Computed values

1. Zn3Cu2Rh2 (0001) surface in #166, 6.0 Å film: DFT-LDA (remark: doubtful: it includes the strain energy of another functional's geometry) surface formation energy 2.19 J/m2
2. ordered HfSn0.5Ge0.5O4 in #35, titanium-for-tin substitution (Ti_{Sn}), 1 in 4: HSE06 hybrid DFT ΔE_sub -4.59 eV
3. AuAsO3 in #12, neutral gold antisite on the arsenic site (Au_{As}), 30-atom cell: r2SCAN+D3(BJ) calculated largest Eg near the Fermi energy 0.201 eV, calculated energy gap between occupied and unoccupied states 0.201 eV
4. Y4AuGaO in P21/m, neutral Au vacancy, 28-atom cell: r2SCAN+SOC near-Fermi-level density of states (DOS, window half-width ≈ 0.4 eV) 0.476 states/eV per atom
5. Zr4V3N7 in R3m: DFT-LDA (remark: doubtful: it includes the strain energy of another functional's geometry) formation energy per atom -1.76 eV per atom
6. SrSn4Se5 in C2/m, As substituting for Se (site 2 of 3), 1 in 15: r2SCAN meta-GGA a 7.412 angstrom, lattice constant b 21.71 angstrom, lattice constant c 4.264 angstrom, ⟨dNN⟩ (dopant site, 6-fold coordination) 2.952 angstrom, lattice volume change on a per-atom basis -0.576 %
7. NbZrHf2S8 in #164, phosphorus-for-sulfur substitution (P_{S}) (site 1 of 4), 1 in 24: rVV10 near-Fermi-level density of states (DOS, window half-width ≈ 0.4 eV) 0.309 states/eV per atom
8. ordered NbW0.5Mo0.5 (1 1 0) surface in #123, 6.8 Å film: r2SCAN meta-GGA WF 4.67 eV
9. 5H-AlCaSi, arsenic-for-silicon substitution (As_{Si}) (site 3 of 3), 1 in 20: r2SCAN+SOC near-Fermi-level density of states (DOS, window half-width ≈ 0.4 eV) 0.310 states/eV per atom
10. Ni3RhSe8 in #164: r2SCAN+rVV10 cell volume per atom 18.5 A^3/atom
11. KHSeO3 in P-1, (001) surface, 11.7 Å film: r2SCAN+D4 surface formation energy 0.20 J/m2
12. AuPdSrAs2 (1 0 0) surface in #129, 4.5 Å film: r2SCAN+rVV10 (remark: doubtful) near-Fermi-level density of states (DOS, window half-width ≈ 0.2 eV) 0.350 states/eV per atom